DFT results

1. alpha-NaVO2: r2SCAN+U volume per atom 10.4 Å³/atom